Computed values

BaRh2Sn2 [Fddd] was studied in r2SCAN, where its ρ × λ (worst axis) equals 29.2 ×10⁻¹⁶ Ω m².
Fr2LiYbCl6 [Fm-3m] was studied in r²SCAN+rVV10, where its mean Fr Bader volume equals 39.0 Å^3, its mean Li Bader volume equals 3.9 Å^3, its mean Yb Bader volume equals 13.6 Å^3 and its mean Cl Bader volume equals 31.1 Å^3.